Computed values

crystal & symmetry & case & theory & remark & result \\
\hline
Co$_4$Mn$_3$ & R$\bar{3}$m & -3% biaxial strain in the (0001) plane & r2SCAN & - & density of states within about 0.2 eV of the Fermi level 1.346 states/eV per atom \\
Al$_2$CuNi & P4/mmm & -4.5% biaxial strain in the (110) plane & LDA & - & density of states within about 0.2 eV of the Fermi level 0.230 states/eV per atom; mean Fermi velocity 9.094 10⁵ m/s; energy relative to the unstrained cell 56.56 meV/atom; mean in-plane stress, positive in tension -18.63 GPa \\
Ni2In-type GaPtMn & - & - & PBEsol & - & density of states within about 0.2 eV of the Fermi level 0.632 states/eV per atom; spin polarisation near the Fermi level -31.88 %; largest spin moment on one atom 3.456 μB \\
PbSnSr$_2$O$_6$ & P4/mmm & - & optB88-vdW & doubtful & density of states within about 0.2 eV of the Fermi level 0.046 states/eV per atom \\
NbMoAs4 & Cm & - & r2SCAN & - & density of states within about 0.2 eV of the Fermi level 0.463 states/eV per atom \\
ZrHf$_3$N$_4$ & C2/m & -3% biaxial strain in the (010) plane & PBE & - & density of states within about 0.2 eV of the Fermi level 0.299 states/eV per atom; mean in-plane stress, positive in tension -16.85 GPa \\
purple plague (Al$_2$Au) & - & at 3 GPa & LDA & - & density of states within about 0.2 eV of the Fermi level 0.299 states/eV per atom; mean Fermi velocity 10.93 10⁵ m/s \\
TiTaSi$_2$ & Cmmm & +0.8% biaxial strain in the (010) plane & PBEsol & - & density of states within about 0.2 eV of the Fermi level 0.516 states/eV per atom \\
BaFe2HfO6 & R32 & - & WC & - & density of states within about 0.2 eV of the Fermi level 0.427 states/eV per atom; spin polarisation near the Fermi level -68.50 %; largest spin moment on one atom 2.589 μB \\
TiRuHfN$_3$ & P3m1 & on the lattice of HfZrTiN3 & LDA & - & density of states within about 0.2 eV of the Fermi level 0.576 states/eV per atom \\
NbZrSr$_2$O$_6$ & P4/mmm & - & RPBE & - & density of states within about 0.2 eV of the Fermi level 0.260 states/eV per atom \\
CsGaOTe & Pmm2 & - & rSCAN & - & density of states within about 0.2 eV of the Fermi level 0.174 states/eV per atom; mean Fermi velocity 9.574 10⁵ m/s \\
NiAs-type NiS & - & +1.2% biaxial strain in the (11-20) plane & PBE & - & density of states within about 0.2 eV of the Fermi level 0.623 states/eV per atom \\
SnSi$_4$C$_2$Ge$_3$ & Cm & +1% biaxial strain in the (001) plane & PBEsol & - & density of states within about 0.2 eV of the Fermi level 0.071 states/eV per atom; energy relative to the unstrained cell 2.169 meV/atom; mean in-plane stress, positive in tension 1.984 GPa \\
CoPtPd2Si4 & Pm & +3% uniaxial strain along [010], other dimensions held & PBE & - & density of states within about 0.2 eV of the Fermi level 0.267 states/eV per atom \\
cubic ScN & - & - & PBEsol & - & density of states within about 0.2 eV of the Fermi level 0.029 states/eV per atom \\
InScGeS & P3m1 & - & PBE+D3(BJ) & - & density of states within about 0.2 eV of the Fermi level 0.211 states/eV per atom; mean Fermi velocity 2.773 10⁵ m/s; shear modulus (Hill average) 20.75 GPa; Young's modulus (Hill average) 55.01 GPa; elastic constant C11 84.53 GPa; elastic constant C12 55.39 GPa \\
ZrTiSe4 & P-4m2 & - & PBE & doubtful & density of states within about 0.2 eV of the Fermi level 0.112 states/eV per atom \\
TaN & P63/mmc & on the lattice of MoN & LDA & - & density of states within about 0.2 eV of the Fermi level 0.272 states/eV per atom \\
AgAl & C2/m & - & PBE+D4 & - & density of states within about 0.2 eV of the Fermi level 0.359 states/eV per atom; mean Fermi velocity 9.364 10⁵ m/s \\
TiSSe & P3m1 & - & r2SCAN & - & density of states within about 0.2 eV of the Fermi level 0.176 states/eV per atom; mean Fermi velocity 3.550 10⁵ m/s \\
Sn$_3$CuO$_4$ & P4mm & +1% biaxial strain in the (001) plane, other dimensions held & rev-vdW-DF2 & - & density of states within about 0.2 eV of the Fermi level 0.226 states/eV per atom; energy relative to the unstrained cell 1.815 meV/atom; mean in-plane stress, positive in tension 1.995 GPa \\
MoP & I4$_1$md & - & PBE & - & density of states within about 0.2 eV of the Fermi level 0.591 states/eV per atom; mean Fermi velocity 4.070 10⁵ m/s \\
FeSb$_2$ & Pnnm & - & PBE & doubtful & density of states within about 0.2 eV of the Fermi level 0.515 states/eV per atom \\